{"compound": "VBiO₄", "space_group": "No. 125", "method": "PBE", "ΔHf [eV per atom]": -1.90}
{"compound": "Al₃CuRh₄", "space_group": "No. 123", "method": "r2SCAN", "K0 [GPa]": 213}